Task: estimate the r2SCAN+rVV10 with HSE06 band edges result for monolayer ZrNCl on Ir(100) (remark: this method failed a lab check: a barrier's change between two contacts, against spectra).
Answer: electron injection barrier 0.453 eV and hole injection barrier 2.43 eV

Task: estimate the r2SCAN+rVV10 result for Fm-3m TiN(100) on Fm-3m BaS(100).
Answer: minimum atom–atom distance between film and substrate 2.88 angstrom and potential step due to the interface dipole 0.634 eV

Q: What does r2SCAN+rVV10 with HSE06 band edges give for R-3c LaAlO3(10-14) on P21/c La2Si2O7(011)?
A: The valence-band edge of the film above that of the substrate is -0.175 eV and the conduction-band edge of the film above that of the substrate is -1.88 eV.

Task: estimate the r2SCAN+rVV10 result for the LaOBr/Mo0.75W0.25Te2 vdW heterojunction.
Answer: interlayer binding energy 12.7 meV/Å^2, d_int 3.71 angstrom and interface dipole barrier -0.0742 eV

Task: estimate the r2SCAN+rVV10 result for Fm-3m Au(110) on R-3m KTbS2(10-14).
Answer: minimum atom–atom distance between film and substrate 2.44 angstrom and potential step due to the interface dipole 1.73 eV

Task: estimate the r2SCAN+rVV10 result for the P2_1/c NdS2(010)/P4/nmm NdSF(001) interface, lattice match 2.
Answer: work of separation W_sep 0.584 J/m^2, minimum atom–atom distance between film and substrate 2.87 angstrom and potential step due to the interface dipole -0.546 eV

Q: What does r2SCAN+rVV10 give for the Pnma CsPbBr3(010)/F-43m InP(110) interface, lattice match 2?
A: The work of separation W_sep is 0.564 J/m^2, the minimum atom–atom distance between film and substrate is 2.66 angstrom and the potential step due to the interface dipole is -0.282 eV.

Task: estimate the r2SCAN+rVV10 with HSE06 band edges result for a film of P6_3/mmc PdTe(0001) on I222 Ag2BaSnSe4(010) (remark: this method failed a lab check: a barrier's change between two metals on one substrate).
Answer: electron injection barrier 0.877 eV and hole injection barrier -0.00472 eV

Q: What does r2SCAN+rVV10 with HSE06 band edges give for I4_1/a CaWO4(001)/I-4 Cu2ZnSnS4(100)?
A: The valence-band edge of the film above that of the substrate is -2.84 eV and the conduction-band edge of the film above that of the substrate is 1.41 eV.

Task: estimate the r2SCAN+rVV10 with HSE06 band edges result for Pm-3m LaAlO3(110) on P-4m2 CdZnTe2(100) [zincblende (110)], fit 3.
Answer: valence-band edge of the film above that of the substrate -2.41 eV and conduction-band edge of the film above that of the substrate 0.928 eV

Task: estimate the r2SCAN+rVV10 with HSE06 band edges result for Fm-3m Pd(100) on C2/m Ga4GeO8(20-1) (remark: this method failed a lab check: a barrier's change between two metals on one substrate).
Answer: electron injection barrier -0.106 eV and hole injection barrier 4.35 eV

Q: What does r2SCAN+rVV10 with HSE06 band edges give for Pm-3m MgAg(111) on Pnma BaSi2O5(100) (remark: this method failed a lab check: a barrier's change between two metals on one substrate)?
A: The electron injection barrier is 1.17 eV and the hole injection barrier is 5.51 eV.

Q: What does r2SCAN+rVV10 give for the P-62m SrP(10-10)/Fm-3m CaSe(100) interface?
A: The work of separation W_sep is 0.804 J/m^2, the minimum atom–atom distance between film and substrate is 2.95 angstrom and the potential step due to the interface dipole is -0.294 eV.

Task: estimate the r2SCAN+rVV10 result for Pm-3m SrTiO3(100) on P31c Si3N4(10-10), fit 2.
Answer: work of separation W_sep 2.19 J/m^2, minimum atom–atom distance between film and substrate 1.60 angstrom and potential step due to the interface dipole -2.67 eV

Task: estimate the r2SCAN+rVV10 result for the Fm-3m TiN(100)/Cmc2_1 BaZnF4(110) interface, lattice match 2 (remark: this method failed a lab check: work of separation).
Answer: work of separation W_sep 0.893 J/m^2

Q: What does r2SCAN+rVV10 give for the Fm-3m Al(111)/P6_3/mmc Al5C3N(0001) interface (remark: this method failed a lab check: work of separation)?
A: The work of separation W_sep is 0.916 J/m^2.

Task: estimate the r2SCAN+rVV10 with HSE06 band edges result for R-3m Sb2Te3(0001)/Fm-3m HfO2(111).
Answer: valence-band edge of the film above that of the substrate 3.18 eV and conduction-band edge of the film above that of the substrate -2.04 eV

Q: What does r2SCAN+rVV10 give for the P4/nmm ZrS(001)/F-43m InAs(110) interface (remark: this method failed a lab check: work of separation)?
A: The work of separation W_sep is 0.652 J/m^2.

Task: estimate the r2SCAN meta-GGA result for orthorhombic LuFe4Ge2 [Pnnm, #58].
Answer: G 66 GPa and modulus of elasticity 168 GPa

Task: estimate the r2SCAN meta-GGA result for orthorhombic RbFe2Te3 [Cmcm, #63].
Answer: magnetic moment 0.00 Bohr magnetons per atom

Q: What does r2SCAN+rVV10 with HSE06 band edges give for P-3m1 La2O2S(01-11)/R-3m RbHoSe2(10-11) (remark: 4f levels left out)?
A: The valence-band edge of the film above that of the substrate is -1.03 eV and the conduction-band edge of the film above that of the substrate is 0.484 eV.

Task: estimate the r2SCAN+rVV10 result for the I4/mmm K2MgH4(001)/Fd-3m Ge(100) interface, lattice match 2.
Answer: work of separation W_sep 0.234 J/m^2, minimum atom–atom distance between film and substrate 3.36 angstrom and potential step due to the interface dipole -1.19 eV

Q: What does a dielectric-dependent hybrid + spin-orbit coupling give for the β-(In0.125Ga0.875)2O3/β-Al0.5In0.5GaO3 heterojunction, strained to β-Al0.5In0.5GaO3 (001)?
A: The conduction-band edge of the second layer above that of the first layer is 0.172 eV, the theoretical energy gap of the first layer is 4.66 eV and the theoretical energy gap of the second layer is 4.66 eV.

Task: estimate the r2SCAN+rVV10 result for the PtSeTe/PtTe2 vdW heterojunction.
Answer: interlayer binding energy 14.3 meV/Å^2, d_int 3.78 angstrom and interface dipole barrier -0.0335 eV